Simulation summary

SrNiO3 (P63mc) by HSE06 → ε∞ 5.26, index of refraction (n) 2.29, refractive index anisotropy (Δn) 0.763, reflectivity below the band gap 0.154, αe 8.38 Å³ per formula unit
AlAsO4 (I-4, No. 82) by r2SCAN → ε∞ 2.30, ionic permittivity 1.75, index of refraction (n) 1.52, refractive index anisotropy (Δn) 0.008, reflectivity below the band gap 0.042, αe 7.04 Å³ per formula unit; vs observed: AlAsO4 (trigonal, P3121): refractive index 1.596 (at 589.6 nm)
OsNa2O4 (P-62m, No. 189) by r2SCAN (remark: has imaginary modes) → ε∞ 4.66, index of refraction (n) 2.16, refractive index anisotropy (Δn) 0.512, reflectivity below the band gap 0.135, αe 10.8 Å³ per formula unit, frequency of the highest polar LO mode 854 cm-1
Ba2CaWN4 (Fddd) by r2SCAN → ε∞ 5.60, ionic permittivity 18.2, index of refraction (n) 2.37, refractive index anisotropy (Δn) 0.075, reflectivity below the band gap 0.165, αe 21.1 Å³ per formula unit
WHf2CaO8 (Cmmm, No. 65) by HSE06 → ε∞ 4.37, index of refraction (n) 2.09, refractive index anisotropy (Δn) 0.081, reflectivity below the band gap 0.124, αe 19.1 Å³ per formula unit
Y3WO6(BO3) (P63) by r2SCAN → ε∞ 4.09, ionic permittivity 11.1, index of refraction (n) 2.02, refractive index anisotropy (Δn) 0.027, reflectivity below the band gap 0.114, αe 20.1 Å³ per formula unit
HfLa2O5 (Pnma, No. 62) by HSE06 → ε∞ 3.67, index of refraction (n) 1.92, refractive index anisotropy (Δn) 0.025, reflectivity below the band gap 0.099, αe 14.8 Å³ per formula unit
FeYBa2O6 (Fm-3m, No. 225) by HSE06 → ε∞ 5.84, index of refraction (n) 2.42, refractive index anisotropy (Δn) 0.000, reflectivity below the band gap 0.172, αe 20.3 Å³ per formula unit